Calculated properties

At the r2SCAN+rVV10 level, v<sub>Se</sub><sup>0</sup> in Hg<sub>3</sub>Cs<sub>2</sub>Se<sub>4</sub> (space group Ibam) shows a net moment change per monovacancy (ΔM<sub>vac</sub>) of 0.00 Bohr magnetons. According to HSE, Ga<sub>2</sub>CaSe<sub>4</sub> (space group Fddd) has a calculated band gap E<sub>g</sub> of 3.0 eV.